First-principles data

- surface reaction RuF5* + AlCl2* ⟶ RuF4* + AlCl2F* on the Al/Ru-terminated RuAl(110) slab: rev-vdW-DF2 TS Ru···F distance (bond cleavage) 2.14 Å, forming F-Al bond distance at the TS 3.42 Å, modulus of the imaginary harmonic frequency of the transition structure on a rigid slab 85 cm⁻¹, transition-state net Bader charge of the adsorbate -1.54 e, ZPE correction to Ea,fwd 0.00 eV